First-principles data

[WC] wurtzite AlN (P63mc), +2.25% shear strain between [11-20] and [1-100]: orientationally averaged effective hole mass (harmonic average) = 0.704 m_e
[SG4] Sr₂SH₂ (#164): orientationally averaged effective hole mass (harmonic average) = 0.524 m_e, Voigt–Reuss–Hill shear modulus = 28.13 GPa, Young's modulus (Voigt–Reuss–Hill average) = 69.50 GPa, elastic tensor component C11 = 77.80 GPa, elastic tensor component C12 = 22.83 GPa
[WC] HgZn₅S₅Se (#156): orientationally averaged effective hole mass (harmonic average) = 0.427 m_e
[GGA-PBEsol] ordered AlP₀.₂Sb₀.₈ (#82), at a pressure of 1.5 GPa: orientationally averaged effective hole mass (harmonic average) = 0.225 m_e
[mTASK] Sr₂ScAuO₆ (#225) (remark: doubtful): orientationally averaged effective hole mass (harmonic average) = 2.264 m_e
[rSCAN] BeMg₃S₂Se₂ (#160), -0.75% equibiaxial strain in (10-10): orientationally averaged effective hole mass (harmonic average) = 0.667 m_e
[TASK] WMoAs2Br2 (P3m1), -1% biaxial strain in the (0001) plane: orientationally averaged effective hole mass (harmonic average) = 2.278 m_e
[TASK] BaGe3O4 (P-62c): orientationally averaged effective hole mass (harmonic average) = 0.868 m_e
[GLLB-SC] ordered Ga₀.₁₂₅Al₀.₈₇₅P₀.₂₅As₀.₇₅ (#6), ε_biax = +2% in the (100) plane, all other strains zero: orientationally averaged effective hole mass (harmonic average) = 0.313 m_e
[r²SCAN] In2Ga3P4As (Cm): orientationally averaged effective hole mass (harmonic average) = 0.200 m_e
[N12] K₄AuCuAsP (#8), at a pressure of 2 GPa (remark: doubtful): orientationally averaged effective hole mass (harmonic average) = 2.013 m_e
[r2SCAN+D4] C₅H₄N₂O₃Se₂ (#2): orientationally averaged effective hole mass (harmonic average) = 2.254 m_e